r2SCAN with HSE06 band edges gives PtSi deposited on InAs(110) (remark: this method failed a lab check: a barrier's change between two contacts on one III–V crystal; this method failed a lab check: a barrier's change between two nitrides or other such compounds on Si or Ge) a Schottky barrier Φn of -0.585 eV and a Schottky barrier Φp of 0.834 eV.
r2SCAN+rVV10 with HSE06 band edges gives W(110) deposited on rock salt-structured LiF(110) a Schottky barrier Φn of 5.20 eV.
r2SCAN+rVV10 with HSE06 band edges predicts that the hexagonal Ti(10-10)/rhombohedral AgScO2(01-12) contact (remark: this method failed a lab check: a barrier's change between two metals on one substrate) has a Schottky barrier Φn of 0.707 eV and a Schottky barrier Φp of 2.81 eV.
r2SCAN+rVV10 with HSE06 band edges gives P-6m2 WC(10-10) on Fd-3m Ge(110), fit 4 (remark: this method failed a lab check: a barrier's change between two metals on one substrate) a Schottky barrier Φn of 0.208 eV and a Schottky barrier Φp of 0.463 eV.
Experiment gives Ag on ZnS a Schottky barrier for electrons of 1.65 eV (298 K, vacuum-cleaved surface, photoresponse). r2SCAN+rVV10 with HSE06 band edges predicts that the fcc Ag(111)/cubic ZnS(111)A contact (remark: this method failed a lab check: a barrier's change between two metals on one substrate) has a Schottky barrier Φn of 1.49 eV and a Schottky barrier Φp of 1.92 eV.
r2SCAN+rVV10 with HSE06 band edges gives monolayer WSe2 on TiN(100) (remark: this method failed a lab check: a barrier's change between two contacts, against spectra) a Schottky barrier Φn of 0.186 eV and a Schottky barrier Φp of 1.56 eV.
r2SCAN+rVV10 with HSE06 band edges predicts that the hexagonal WN(10-10)/cubic BeSe(110) contact (remark: this method failed a lab check: a barrier's change between two metals on one substrate) has a Schottky barrier Φn of 2.01 eV and a Schottky barrier Φp of 1.32 eV.
r2SCAN+rVV10 with HSE06 band edges gives the bcc Mo(110)/rhombohedral Al2O3(0001) contact, lattice match 3 (remark: this method failed a lab check: a barrier's change between two metals on one substrate) a Schottky barrier Φn of 4.49 eV and a Schottky barrier Φp of 3.70 eV.
r2SCAN+rVV10 with HSE06 band edges predicts that the monoclinic Pt3Si(110)/cubic BeS(110) contact (remark: this method failed a lab check: a barrier's change between two metals on one substrate) has a Schottky barrier Φn of 1.86 eV and a Schottky barrier Φp of 2.22 eV.
r2SCAN+rVV10 with HSE06 band edges predicts that the hexagonal YCu5(10-10)/cubic HfO2(111) contact (remark: this method failed a lab check: a barrier's change between two metals on one substrate) has a Schottky barrier Φn of 1.02 eV and a Schottky barrier Φp of 4.41 eV.
r2SCAN+rVV10 with HSE06 band edges predicts that P63/mmc Ti2AlC(0001) on Fd-3m C(111) (remark: this method failed a lab check: a barrier's change between two metals on one substrate) has a Schottky barrier Φn of 4.43 eV and a Schottky barrier Φp of 0.872 eV.
r2SCAN+rVV10 with HSE06 band edges predicts that the orthorhombic Hf3AlN(001)/monoclinic B4C(010) contact (remark: this method failed a lab check: a barrier's change between two metals on one substrate) has a Schottky barrier Φn of 1.94 eV and a Schottky barrier Φp of 1.84 eV.